Simulation summary

[HSE06@PBE] Ga₃AlAs₄ (space group Cm), (010)-oriented surface, 8.1 Å thick layer: ionization energy = 5.62 eV
[GGA-PBE] CsRbCl2 (space group P-3m1), (10-10) surface, 4.0 Å film: ionization energy = 5.97 eV
[DFT-LDA] GaAlNAs (space group P3m1), (11-20)-oriented surface, 7.2 Å thick layer: ionization energy = 5.24 eV
[PBE+D3(BJ)] rutile GeO₂, (100)-oriented surface, 6.6 Å thick layer: ionization energy = 8.46 eV